Simulation summary

r²SCAN predicts that a Ga atom (bonded to 4 O; 2.46 Å from the defect) at interstitial H (charge +1; as a hydroxyl; nearest metals Ga at 2.5 Å, Ga at 2.6 Å, In at 2.6 Å, In at 2.7 Å and In at 2.7 Å) in a-InGaZnO4 (cooling rate 3 K/ps) (remark: such values missed their lab check; a learned potential made the glass) has a ⁷¹Ga quadrupolar coupling constant C_Q of 14.9 MHz and an asymmetry parameter of the nuclear quadrupole interaction of 0.77.

ωB97M-V/SMD//B3LYP-D4 with no outer waters gives aqueous [Cu(C6H4NO2)(H2O)] (distorted T-shaped, singlet, ligand bound by 1 carboxyl O and 1 ring N; ligand, in any protonation state: picolinate) (remark: a structure keeps a stray imaginary mode) a HOMO energy level (E_HOMO) of -8.506 eV, an ε_LUMO (orbital may be diffuse) of 0.324 eV, a continuum solvation free energy ΔG_solv of -128.6 kJ mol⁻¹ and a magnitude of the dipole moment of 14.61 D.

r2SCAN + T-matrix and Boltzmann transport predicts that the O interstitial in wurtzite GaN in #186 (orientation-averaged, 1E20 defects/cm3, defect charge +1 e, 1 unpaired e⁻, free-carrier scattering not included) (remark: this method missed its lab check on dopants that give free carriers; the defect's scattering is probably a little low; leaves out scattering by the defect's spin or reorientation) has a relative lowering of the 300 K lattice thermal conductivity of 44 % and an added lattice thermal resistivity Δ(1/κ_L) at 300 K of 3.2 m K/kW.

ωB97M-V//ωB97X-D3(BJ) gives the gas-phase dissociative ionization e⁻ + VMe3 → VMe2⁺ (rearranged) + CH3 + 2 e⁻ (remark: not checked against measurements) a thermochemical reaction threshold ΔE(0 K) of 8.74 eV.

LDA predicts that wurtzite-structure ZnO with 41.7% of its cation sites occupied by Mg (zero stress, one Zn28Mg20O48 SQS supercell, best unconstrained minimum-energy path found for switching 48 f.u.) (remark: not checked against measurements; its saddle is one of uniform reversal) has a polarisation switching barrier of 42.6 meV per formula unit.

r²SCAN gives Si-terminated C54 TiSi2(010) roughened by a half-monolayer strip of its own atoms between two straight steps (cut with its top layer 0.72 Å above the next (Ti) layer, steps about 12.8 Å apart, 122 Å² surface cell, with a the shortest axis and c the longest) (remark: not checked against measurements; the bare face reconstructs in this cell) a fraction of reflected electrons with conserved in-plane wavevector of 0.38 and an interband reflection fraction for electrons of 0.45.

rev-vdW-DF2 predicts that the elementary step CH3N(C)CH2CNCH3* + * → CH3N(C)CH2CNCH2* + H* on Co(0001) has a C-H bond length in the transition state (breaking bond) of 1.53 angstrom, a transition-state imaginary-mode wavenumber with immobile slab atoms, sign dropped of 955 1/cm, a net Bader charge of the adsorbate at the transition state of -0.96 e and a zero-point energy correction to the forward activation energy of -0.16 eV.

r2SCAN-D4//PBE0-D3(BJ) gives the gas-phase reaction GaH2Ph → GaH + C6H6 (remark: not checked against measurements) a 298 K reaction enthalpy of 74.7 kJ mol⁻¹.

RPBE on r2SCAN+rVV10 geometries predicts that a ferroelectric Pca2_1 Hf0.5Zr0.5O2(111) film sandwiched between Co(0001) electrodes under short-circuit conditions (abrupt monodomain MFM stack, ordered alloy of 6 cation layers, hcp Co strained to the ferroelectric's lattice, P with respect to cubic fluorite) (remark: not checked against measurements) has a through-thickness electric field in the film (positive along P, negative against it) of -0.1 MV/cm.

transition-state theory on optB88-vdW//r2SCAN+rVV10 predicts that H2 adsorbed on amorphous MoO3 with 4.1 OH per nm² (a model of molybdenum's native oxide), carrying the product of O-H* + MoO2Cl2 → O-MoO2Cl* + HCl (1.46 nm² cell) (remark: not checked against measurements; one patch of a glass that a learned potential made; the precursor's own reaction is doubtful) has a log10 of the first-order rate constant for molecular desorption in s⁻¹ at 150 °C of 11.9, a log10 of the first-order rate constant for molecular desorption in s⁻¹ at 250 °C of 11.9, a log10 of the first-order rate constant for molecular desorption in s⁻¹ at 350 °C of 11.8 and a log10 of the first-order rate constant for molecular desorption in s⁻¹ at 450 °C of 11.7.

rev-vdW-DF2 gives the reaction SiFI2* → SiI2* + F* on Ni/Si-terminated NiSi(111) (remark: not checked against measurements; the surface itself rearranges; a bond is so stretched that an adsorbate may be little more than its pieces) a ΔE_rxn (species adsorbed separately) of -0.59 eV.

r2SCAN+rVV10//rev-vdW-DF2 gives the reaction Ti(N(CH3)2)(NH2)(Cp)* → Ti(HN(CH3)2)Cp(NH)* on N/Ti-terminated TiN(100) (remark: this method puts whole depositions too far uphill) a ΔE_rxn (species adsorbed separately) of 1.25 eV.